| Formula | Symmetry | System | Theory | Remark | Result |
|---|---|---|---|---|---|
| Y-Ru-Cd compound YRu2Cd3 | P6/mmm, #191 | under 15 GPa | HSE | - | average DOS within approximately ±0.2 eV of the Fermi level 0.696 states/eV per atom |
| Ti2ZrMoC4 | C2/m | - | HSE | - | average DOS within approximately ±0.2 eV of the Fermi level 0.267 states/eV per atom |
| C1 Ge5 Si4 | Imm2, #44 | under 10 GPa | GFN1-xTB (tight binding) | - | average DOS within approximately ±0.2 eV of the Fermi level 0.091 states/eV per atom |
| Sb1 Sc1 Se1 Te2 | R-3m, #166 | - | SCAN | - | average DOS within approximately ±0.2 eV of the Fermi level 0.143 states/eV per atom |
| As3 Ge2 Li1 | Imm2, #44 | - | GGA-PBEsol | - | average DOS within approximately ±0.2 eV of the Fermi level 0.091 states/eV per atom |
| Mn-Fe-Pd-Ni compound MnFePd3Ni3 | C2/m, #12 | - | GGA-PBEsol | - | average DOS within approximately ±0.2 eV of the Fermi level 0.716 states/eV per atom; spin polarization near EF -46.43 %; arithmetic mean of the Voigt and Reuss shear moduli 93.98 GPa; Young's modulus (Voigt–Reuss–Hill average) 243.6 GPa; max. atomic spin moment ms 3.578 Bohr magnetons; VRH Poisson's ratio 0.296 |
| Au-Sn-Bi compound AuSnBi | F-43m, #216 | - | HSE | - | average DOS within approximately ±0.2 eV of the Fermi level 0.244 states/eV per atom; average vF 7.800 10⁵ m/s |
| B2 Ga1 Mn2 | Cmmm, #65 | - | r²SCAN | - | average DOS within approximately ±0.2 eV of the Fermi level 0.710 states/eV per atom; spin polarization near EF -19.28 %; max. atomic spin moment ms 1.926 Bohr magnetons |
| Mg-Rh-Al compound Mg2RhAl3 | R-3m, #166 | under 5 GPa | GGA-PBEsol | - | average DOS within approximately ±0.2 eV of the Fermi level 0.319 states/eV per atom |
| Nb-V-Ni compound Nb2VNi | Ama2, #40 | uniaxial strain ∥ [010]: +1.6%, transverse dimensions constant | GGA-PBEsol | - | average DOS within approximately ±0.2 eV of the Fermi level 1.366 states/eV per atom; strain energy 3.666 meV atom⁻¹; uniaxial stress σ (positive in tension) 4.789 GPa |
| Al-Nb-Mo compound AlNb2Mo | Immm, #71 | - | rMS-RPBEl | - | average DOS within approximately ±0.2 eV of the Fermi level 0.815 states/eV per atom; average vF 3.079 10⁵ m/s |
| yttrium nickel boride (YNi2B2) | Fddd, #70 | +1% axial strain in the [001] direction | r2SCAN+SOC | - | average DOS within approximately ±0.2 eV of the Fermi level 0.528 states/eV per atom |
| V-Ru-Fe compound VRuFe2 | P4/mmm, #123 | - | r2SCAN+SOC | doubtful | average DOS within approximately ±0.2 eV of the Fermi level 0.956 states/eV per atom; max. atomic spin moment ms 2.425 Bohr magnetons; maximum on-site orbital magnetic moment (absolute value) 0.054 Bohr magnetons |
| copper sulfide (CuS) | C2/m, #12 | - | LDA | doubtful: it relaxed to a cell whose proportions differ from the given one's by over 8% | average DOS within approximately ±0.2 eV of the Fermi level 0.456 states/eV per atom; average vF 7.062 10⁵ m/s |
| 1T-TiTe2 | P-3m1 | -3% biaxial strain in the (11-20) plane, other dimensions held | r2SCAN+D3(BJ) | - | average DOS within approximately ±0.2 eV of the Fermi level 0.415 states/eV per atom; average vF 4.476 10⁵ m/s; average of the two in-plane principal stresses (tension taken as positive) -2.912 GPa |
| Mg-La-Pt-Ag compound Mg4La2PtAg | Amm2, #38 | - | LDA | - | average DOS within approximately ±0.2 eV of the Fermi level 0.564 states/eV per atom |
| Cu1 Fe1 Ga2 Ir2 Ti2 | P-4m2, #115 | ε_biax = -0.5% in the (001) plane | AM05 | - | average DOS within approximately ±0.2 eV of the Fermi level 0.538 states/eV per atom; spin polarization near EF 22.67 %; max. atomic spin moment ms 0.908 Bohr magnetons |
| rhodium titanium germanide (Rh2TiGe) | Fm-3m, #225 | - | HSE | - | average DOS within approximately ±0.2 eV of the Fermi level 0.876 states/eV per atom; average vF 2.587 10⁵ m/s |
| IrNiCoCu | P3m1 | - | GGA-PBEsol | - | average DOS within approximately ±0.2 eV of the Fermi level 1.056 states/eV per atom; average vF 2.841 10⁵ m/s; spin polarization near EF -32.80 %; max. atomic spin moment ms 1.802 Bohr magnetons |
| Pb1 Sb2 Si1 | P3m1, #156 | - | LDA | - | average DOS within approximately ±0.2 eV of the Fermi level 0.274 states/eV per atom; average vF 6.955 10⁵ m/s |
| C3 Ge1 Si6 | R3m, #160 | under 1.5 GPa | rev-vdW-DF2 | - | average DOS within approximately ±0.2 eV of the Fermi level 0.286 states/eV per atom |
| cobalt palladium silicide (CoPdSi) | P4/nmm, #129 | - | HSE | - | average DOS within approximately ±0.2 eV of the Fermi level 0.285 states/eV per atom |
| NbWMoSe6 | Cm | at 1 GPa | rev-vdW-DF2 | - | average DOS within approximately ±0.2 eV of the Fermi level 0.414 states/eV per atom |
| LaZnGa | C2/m | - | HISS+SOC | - | average DOS within approximately ±0.2 eV of the Fermi level 0.310 states/eV per atom |
| Mg4CuGa | I422 | - | LDA | - | average DOS within approximately ±0.2 eV of the Fermi level 0.365 states/eV per atom |
| tantalum niobium indium boride (TaNbInB) | P-3m1, #164 | - | r²SCAN | - | average DOS within approximately ±0.2 eV of the Fermi level 0.246 states/eV per atom; arithmetic mean of the Voigt and Reuss shear moduli 98.27 GPa; Young's modulus (Voigt–Reuss–Hill average) 244.9 GPa; elastic stiffness constant C11 282.6 GPa; elastic stiffness constant C12 104.6 GPa; elastic stiffness constant C13 99.96 GPa |
| Pt-Co-Pd-Ni compound Pt4Co2PdNi | Amm2, #38 | - | GGA-PBEsol | - | average DOS within approximately ±0.2 eV of the Fermi level 1.321 states/eV per atom; spin polarization near EF -55.05 %; max. atomic spin moment ms 2.003 Bohr magnetons |
| Ta-Rh compound TaRh | Pm-3m, #221 | - | r²SCAN | - | average DOS within approximately ±0.2 eV of the Fermi level 1.351 states/eV per atom; average vF 4.505 10⁵ m/s |
| Ta-Co-Ti compound TaCo4Ti5 | P4/mmm, #123 | - | WC | - | average DOS within approximately ±0.2 eV of the Fermi level 1.118 states/eV per atom |
| Ag-Pd-Sn compound Ag3Pd2Sn | C2, #5 | under 10 GPa | AM05 | - | average DOS within approximately ±0.2 eV of the Fermi level 0.334 states/eV per atom |
| Ba2 Cu2 F2 P1 Sb1 | P4mm, #99 | - | OFR2 | - | average DOS within approximately ±0.2 eV of the Fermi level 0.360 states/eV per atom |
| Cu-Au-Sn compound CuAuSn8 | C222, #21 | ε_biax = +1.6% in the (010) plane | v2-sregTM | - | average DOS within approximately ±0.2 eV of the Fermi level 0.467 states/eV per atom |